r2SCAN meta-GGA gives Si-site S at the (011) twin boundary in the C54 phase of TiSi2 (most stable site, one solute atom per 1.13 nm², with a the shortest axis and c the longest) a distance between the sulfur solute and its closest titanium neighbor of 2.46 Å, a distance between the sulfur solute and its closest silicon neighbor of 2.60 Å, a Bader charge of the S solute of -1.16 e and a V_Vor(S solute) of 14.8 Å3.